crystal & symmetry & method & remark & calculated bandgap energy [eV] \\
\hline
TlCrGeS3 & P21/m, monoclinic & HSE06 hybrid DFT & - & 0.67 \\
Ta4W5 & P-3m1, trigonal & r2SCAN meta-GGA & - & 0.00 \\
KTcF8 & P4/nmm, tetragonal & HSE06 hybrid DFT & - & 2.54 \\
TiAgAuZn & F-43m & r2SCAN meta-GGA & - & 0.00 \\
Cs2IrO2Cl4 & I4/mmm & HSE06 hybrid DFT & - & 1.67 \\
La6SnS5 & C2/m, monoclinic & HSE06 hybrid DFT & - & 0.00 \\
C12H10B2N2O2 & P21/c, monoclinic & HSE06 hybrid DFT & - & 4.09 \\
Rh2Ta9S6 & P-62m, hexagonal & r2SCAN meta-GGA & - & 0.00 \\
Ca2Au5Zn12 & R-3m, rhombohedral & r2SCAN meta-GGA & - & 0.00 \\
Li3Mg2NpS6 & C2/m, monoclinic & HSE06 hybrid DFT & - & 1.96 \\
Ca2Cd2As3 & C2/m, monoclinic & HSE06 hybrid DFT & - & 0.91 \\
CuMnS2 & Cm, monoclinic & HSE06 hybrid DFT & - & 0.00 \\
C6H6N4Ni & Pbcn, orthorhombic & HSE06 hybrid DFT & - & 4.27 \\
Dy3Ni7B2 & P63/mmc, hexagonal & r2SCAN meta-GGA & 4f levels left out & 0.00 \\
Bi6O8S & R-3, rhombohedral & GW (G₀W₀@r2SCAN) & - & 3.14 \\
Re4Xe3O10F14 & P-1, triclinic & HSE06 hybrid DFT & - & 3.24 \\